Compound & Space group & Case & Functional & Remark & Result \\
\hline
bare amorphous Al2O3 & - & F atom (in F5W; bonded to W, and to Al of the surface; F-W 2.00 Å, F-surface Al 1.99 Å) of reacted WF6 (split into F5W (on Al and O) and F (on Al)), coverage 0.90 per nm² & r2SCAN on r2SCAN+rVV10 geometries & one small patch, and a learned potential made the glass; other products may be lower; less sure, as electrons probably drifted into a level that the hole pulls down & atoms-in-molecules (AIM) charge on F with the core vacancy present and its charge counted -0.01 e; number of electrons gained by the adsorbate on core-hole formation from Bader analysis, which overestimates the charge transfer 0.19 \\
diamond cubic Si & Fd-3m & Au on Si's site next to interstitial vanadium (V, which isn't a vacancy), charge 0, spin 1, about C3v symmetry & DD-PBE0 on HSE06 geometries & - & total spin-up minus spin-down population of the Au atoms -0.09 electrons; total spin-up minus spin-down population of the Si atoms 0.17 electrons; total spin-up minus spin-down population of the V atoms 1.93 electrons \\
O vacancy near the SiO$_{2}$/Si$_{0.75}$Ge$_{0.25}$(001) interface, with Si$_{0.75}$Ge$_{0.25}$ strained to Si & - & 0.9 Å into the Si0.75Ge0.25 from interface 1, total charge 0, reaction: Si-Si + H2O → Si-OH + H-Si & HISS & one path at one site in one model; the bonds that change differ from those named; not checked against measurements & E$_{TS}$ − E(site⁰) − E(H$_{2}$O, gas) 0.40 eV; relative energy of the final state (zero: separated neutral site and H$_{2}$O gas molecule) -1.22 eV \\
gas-phase silylation reaction MoOCl$_{3}$ + Si$_{2}$Cl$_{6}$ → MoO(SiCl$_{3}$)Cl$_{2}$ + SiCl$_{4}$ & - & - & PBE0-D3(BJ)//ωB97X-D3(BJ) & not checked against measurements & 298 K reaction enthalpy -26.6 kJ mol⁻¹ \\
Br-modified Al(111) (4.8 Br nm⁻² added to the bare surface) & - & recoil ejection of AlBr2 from the surface, Al at z$_{top}$ − 0.98 Å (z$_{top}$ = highest atom), AlBr$_{2}$ kicked as one unit along the outward normal, bonded to the surface via 1 Al-Al and 1 Al-Br, A = 0.83 nm², T = 0 K, 4.764 eV recoil, single trajectory & r2SCAN molecular dynamics & - & potential energy change ΔV at 268.88 fs along the trajectory 3.63 eV; potential energy change ΔV at 413.02 fs along the trajectory 3.02 eV \\
baddeleyite (ZrO$_{2}$) & - & Sr$_\text{Zr}$-Ta$_\text{Zr}$, charge 0, spin 1/2, about C1 symmetry, nucleus: Sr with 7 O at 2.33 to 2.47 Å, part of the defect, 2.38 Å from the atom with the most spin & HSE06 & this charge is never the stable one; the sign means little, as η is near 1 & ⁸⁷Sr QCC (eQV_zz/h) 64.5 MHz; η$_{Q}$ 0.99 \\
zincblende InP & - & P$_\text{In}$-Vac$_\text{In}$, charge 0, spin 1/2, about Cs symmetry, nucleus: P with 4 In at 2.56 to 2.57 Å, 4.06 Å from the atom with the most spin & HSE06 & a lower, rearranged state exists & spin density integrated over the atom's Voronoi cell 0.038 electrons; local s-channel spin population (PAW-sphere projection) 0.002 electrons; spin-up minus spin-down p occupation in the atom's PAW sphere 0.022 electrons \\
interstitial Cl atom in the vicinity of the a-HfO$_{2}$/a-In$_{3}$GaZn$_{2}$O$_{8}$ interface & - & 0.3 Å into amorphous In$_{3}$GaZn$_{2}$O$_{8}$ from interface 2, bonded to 1 O + 1 Zn at charge +1 and to 2 Hf + 1 Zn at charge -1 & HSE06 & one site in one model; the glass itself may hold the carrier; includes a wider rearrangement of the stack; the defect moves or rebonds away from this site; not converged with the cell's size; this method missed its lab check & thermodynamic charge-state transition energy (+1/-1) measured from the valence band top of amorphous In$_{3}$GaZn$_{2}$O$_{8}$ 1.50 eV; trap depth below the conduction band of amorphous In$_{3}$GaZn$_{2}$O$_{8}$, +1/-1 transition 0.77 eV; thermodynamic charge-state transition energy (+1/-1) measured from the valence band top of amorphous HfO$_{2}$ 1.47 eV; trap depth below the conduction band of amorphous HfO$_{2}$, +1/-1 transition 4.08 eV \\
one added water molecule (whole or as two hydroxyls) in amorphous In-Ga-Zn oxide (In:Ga:Zn = 2:1:2) & - & at a site beside a void where it rests at charge 0 as two hydroxyls, with O bonded to Ga at 1.85 Å, Zn at 1.97 Å, and O bonded to Zn at 2.01 Å, In at 2.13 Å & HISS & a learned potential made the glass; not checked against measurements, and a related check on crystals missed; one site in one model & dissociation energy ΔE$_{diss}$ (intact molecule → two hydroxyls) -0.38 eV \\
the reaction Ti(CH3CH(CH2)O)(CH3CH(CH3)O)3* → Ti(CH3CH(CH3)O)3* + CH3CH(CH2)O* on Si/Ti-terminated C54-TiSi2(131) (axes a < b < c) & - & - & rev-vdW-DF2 & this method puts whole depositions too far uphill & ΔE of reaction with adsorbates at infinite separation -1.42 eV \\
amorphous indium gallium oxide with an atomic In:Ga ratio of 1:2 & - & In atom (with a share of the trapped electrons; neighbours O at 2.10, 2.10 and 2.17 Å; nearest metal Ga at 2.50 Å; 4.76 Å from the defect) at interstitial H (charge -1; as a hydroxyl; nearest metals Ga at 2.3 Å, Ga at 2.4 Å, Ga at 2.6 Å, Ga at 3.0 Å and In at 3.3 Å) & r2SCAN & such values missed their lab check, which had only other elements; a learned potential made the glass; metals trap two of the electrons, and in HSE06 such forms are almost never as stable as charge +1 & ¹¹⁵In quadrupolar coupling constant C_Q -416 MHz; asymmetry parameter η of the electric field gradient tensor 0.62 \\
an O vacancy holding one H in amorphous In-Si-Zn oxide (In:Si:Zn = 3:1:2) & - & mean over sites & HISS & a learned potential made the glass; not checked against measurements & smallest single-jump barrier for metal-bonded H to form a hydroxyl group, charge state +1 1.34 eV; E$_{a}$,min of a single metal-to-metal H hop, q = +1 1.48 eV \\
aqueous conversion of [Pt(C5H7O2)(OH)3(H2O)2] (octahedral, singlet, ligand bound by 1 C) to [Pt(C5H7O2)(OH)3(H2O)] (octahedral, singlet, ligand bound by 2 carbonyl O) & - & balanced by liquid water; ligand, in any protonation state: acetylacetonate & LC-ωPBE-D3(BJ)/SMD//B3LYP-D4 with no outer waters & not checked against measurements & standard Gibbs free energy change at 25 °C -10.9 kJ mol⁻¹ \\
gaseous NH2 & - & name: amino radical & binary-encounter-Bethe (BEB) theory on G0W0 levels//ωB97X-D3(BJ) & not checked against measurements & total electron ionization cross section at 200 eV 2.17 Å²; total electron ionization cross section at 500 eV 1.30 Å²; total electron ionization cross section at 1000 eV 0.796 Å² \\
O on N's site beside O on N's site in free-standing monolayer h-BN & - & - & HSE06 & such values missed their lab check & transition level ε(2+/1+) measured from the VBM 0.92 eV; defect level ε(+2/+1) with respect to the vacuum level -5.65 eV; transition level ε(1+/0) measured from the VBM 2.36 eV; defect level ε(+1/0) with respect to the vacuum level -4.20 eV \\
Ru(CO)$_{4}$ on O/Ru(0001) at an O precoverage of 5.0 atoms/nm² & - & lateral cell area: 1.59 nm² & rev-vdW-DF2 & this method missed its lab check on clean surfaces; a ligand is bound by another atom than usual & surface binding energy of the adsorbate, E$_{b}$ (negative if bound) -3.49 eV \\
amorphous indium gallium oxide with an atomic In:Ga ratio of 2:1 & - & O atom (neighbours Ga at 1.86 Å (which has 3 O), In at 2.06 Å (5 O), In at 2.11 Å (5 O); 2.39 Å from the defect) at an O vacancy (charge 0; the missing O was bonded to 2 In and 1 Ga; nearest metals Ga at 1.6 Å, In at 1.9 Å, In at 2.6 Å, Ga at 3.1 Å and In at 3.6 Å), 1 eV line broadening, absolute energy scale set by the measured peak of ZnO & r2SCAN with half a core hole & such values missed their lab check; a learned potential made the glass & O K-edge onset energy (σ = 0.25 Mb) 531.27 eV; intensity-weighted mean energy of the O K-edge absorption (528–548 eV) 538.68 eV; position of the 1st of 3 absorption peaks at the O K edge 532.6 eV; O K-edge absorption peak energy (2nd of 3 peaks) 538.2 eV; energy of the 3rd of 3 absorption maxima at the oxygen K edge 546.8 eV \\
ferroelectric orthorhombic (Pca2_1) ZrO$_{2}$ (001) film sandwiched between short-circuited NiO$_{2}$-terminated LaNiO$_{3}$(001) electrodes & - & 8 cation layers thick, cubic perovskite LaNiO$_{3}$ electrodes strained to the film, abrupt single-domain model, P relative to cubic fluorite & LDA on r2SCAN+rVV10 geometries & the same calculation in HSE06 missed its lab check; the electrode is strained by up to 5.7%; an electrode reconstructed; sensitive to spin; carriers spilled into the film in r2SCAN+rVV10, so barriers and fields reflect a pinned band edge, not the interface & Schottky barrier for electrons Φ$_{Bn}$ (P away from the contact) 3.68 eV; n-type Schottky barrier with polarisation pointing towards the interface 3.72 eV; hole barrier Φ$_{h}$ at the interface with negative bound polarization charge 0.14 eV; p-type SBH (polarization into the interface) 0.10 eV \\
regular Si–O bond near the m-HfO$_{2}$(001)/a-SiO$_{2}$ interface & - & 0.6 Å into the amorphous SiO2 from interface 1, total charge 0, reaction: Si-O + HF → Si-F + H-O & r2SCAN & one path at one site in one model; the bonds that change differ from those named; an end point may not be fully relaxed; not checked against measurements & activation energy of the forward reaction 1.63 eV \\
the aqueous cleavage of the Si-O bond of Si(GeH3)3-OH (a cluster model of SiGe) by water & - & 3 further explicit waters, in pure water, associative path & LC-ωPBE-D3(BJ)/SMD//B3LYP-D4 & this method missed its lab check & Gibbs energy of activation at 25 °C taken as the largest increase from the reactants or any preceding minimum 90.6 kJ mol⁻¹; log10 of the per-bond transition state theory rate in s⁻¹ at 25 °C in pure H2O -3.1 \\
W & Pm$\bar{3}$n, no. 223 & S trapped at a vacancy, energetically preferred W site, 8 W in the coordination shell of S & r2SCAN & - & nearest S–W separation 2.45 angstrom; S offset from the nearest ideal W position 0.70 angstrom \\
(101)-oriented alpha-cristobalite SiO$_{2}$ with 4.9 Q3 Si-OH surface sites per nm² & - & band of the bend of OH bonded to Si (the higher in wavenumber of 2 such; one mode per cell) at the reacting site before the step Al-O-H* + Hf(NMe2)4 → Al-O-Hf(NMe2)3* + HNMe2 (earlier: AlMe3 monomer binds at O-H and loses Me as CH4, then H2O replaces the grafted group's Me with OH, releasing CH4 (twice)), A$_{cell}$ = 1.6 nm² & PBEsol & not checked against measurements; rough, from few k-points & sum of the two in-plane components of the infrared intensity per cell 20 km/mol \\
bare AlN(10-10) & - & surface Al atom (bonded to 3 N, and to N of the adsorbate; 0.1 Å above the adsorbate-free surface's top heavy atom; one of 2 alike) beside intact adsorbed Hf(NMe2)4, coverage 0.59 per nm² & PBEsol ΔSCF on r2SCAN+rVV10 geometries & its lab check passed, but had no case like this; partly dissociated, with a bond stretched by over 18% & Al 2p3/2 binding energy shift relative to the substrate peak -0.13 eV \\
4H-SiC & P6$_{3}$mc, no. 186 & Mg$_\text{Si}$-Ti$_\text{Si}$, lowest formation energy configuration for each q & DD-r2SCAN & not checked against measurements & relaxation volume ΔV$_{rel}$ of the -1 charge state, Fermi energy at the valence band edge 13.0 Å³; relaxation volume for q = -1, E$_{F}$ at the CBM 12.5 Å³; linear strain dependence of the formation energy under in-plane biaxial tension on (001), defect charge -1, Fermi level pinned at the valence band edge -315 meV/%; strain derivative of the defect formation energy for uniaxial stress along [100] (tensile strain positive), charge state -1, E$_{F}$ at the VBM, minimum over defect orientations -173 meV/%; max ∂E$_{form}$/∂ε for [100] uniaxial stress, tension positive, maximum taken over orientations, charge state q = -1, ε$_{F}$ = VBM -89 meV/% \\